{"compound": "MgHfGa2", "space_group": "P4/mmm", "method": "PBEsol", "formation energy from the elements [eV per atom]": -0.36}
{"compound": "Sn3Te4", "space_group": "R-3m", "method": "rev-vdW-DF2", "formation energy from the elements [eV per atom]": -0.24}
{"compound": "TiFe2BeSi2", "space_group": "C2/m", "method": "r2SCAN", "formation energy from the elements [eV per atom]": -0.25}
{"compound": "LiMg2RuH7", "space_group": "P6_3/mmc", "method": "r²SCAN+rVV10", "formation energy from the elements [eV per atom]": -0.42}
{"compound": "Li2GaNb3O10", "space_group": "I-4m2", "method": "PBEsol", "formation energy from the elements [eV per atom]": -2.38}
{"compound": "Sr6MgNiAg4", "space_group": "Amm2", "method": "r2SCAN", "formation energy from the elements [eV per atom]": -0.16}
{"compound": "K7Mg6CdH8F13", "space_group": "P-4m2", "method": "r2SCAN", "formation energy from the elements [eV per atom]": -2.29}
{"compound": "As", "space_group": "Cmce", "method": "r²SCAN+D4", "formation energy from the elements [eV per atom]": 0.00, "measured": "As (yellow): formation enthalpy = 14.6 kJ/mol (298 K)"}
{"compound": "Y3S3Cl", "space_group": "Pm-3m", "method": "r2SCAN", "formation energy from the elements [eV per atom]": -2.04}
{"compound": "Hf3C2N", "space_group": "P-3m1", "method": "r2SCAN", "formation energy from the elements [eV per atom]": -1.42}
{"compound": "MgZn7O8", "space_group": "P3m1", "method": "r2SCAN", "formation energy from the elements [eV per atom]": -1.79}
{"compound": "Zn3Sn2P4Te", "space_group": "Cmc2_1", "method": "r²SCAN+rVV10", "formation energy from the elements [eV per atom]": -0.30}